Computed values

According to r2SCAN, the (1 1 0) Nb3Fe10Ga7 surface (Immm) has a surface formation energy of 1.88 J/m². At the r2SCAN+D4 level, the (11-20) S surface (P3221) shows a surface formation energy of 0.12 J/m². According to r2SCAN, SrMnRuO5 (C2) has a formation energy of -1.87 eV per atom. At the r2SCAN level, La3Au5Si2 (P-6m2) shows a volume of 23.3 Å3/atom. At the PBEsol level, CaSc2Si2 (Cmce) shows a formation energy of -0.69 eV per atom. At the r2SCAN+rVV10 level, the (01-11) Au2Sn3S4 surface (R-3m) (remark: perhaps lowered by a distortion) shows a surface formation energy of 0.20 J/m². At the r2SCAN level, Mo2MnB2 (P4/mbm) shows a formation energy of -0.50 eV per atom. According to r2SCAN+U+rVV10, CuPdO2 (P42/mmc) has a bulk modulus B0 of 178 GPa.